crystal & symmetry & method & remark & formation energy [eV/atom] & lab value \\
\hline
rhombohedral SrLu$_{2}$SnO$_{6}$ & R32, rhombohedral & PW91 & doubtful: it includes the strain energy of another functional's geometry & -2.73 & - \\
trigonal Sn$_{3}$Zr$_{3}$C$_{4}$Ge$_{2}$ & P3m1, trigonal & PET-OMAD-S (machine-learned potential) & doubtful: it includes the strain energy of another functional's geometry & 0.23 & - \\
InSb-IV & Cmcm, orthorhombic & r²SCAN+D3(BJ) & doubtful: it includes the strain energy of another functional's geometry & -0.06 & InSb (F-43m): formation enthalpy = -30.5 kJ/mol (298.15 K) \\
orthorhombic Sn$_{2}$GeSiO$_{8}$ & Imm2, orthorhombic & r2SCAN & - & -2.05 & - \\
ordered ReS0.5Se0.5Te & No. 156 & PBE+D3(BJ) & - & -0.01 & - \\
hexagonal Ta$_{2}$V$_{3}$Si & P6$_{3}$/mmc, hexagonal & PBEsol & - & -0.37 & - \\
hexagonal WMo$_{2}$TaSe$_{8}$ & P$\bar{6}$m2, hexagonal & LDA & doubtful: it includes the strain energy of another functional's geometry & -0.70 & - \\
trigonal Al$_{3}$SbAs$_{2}$ & P3m1, trigonal & PBE & - & -0.35 & - \\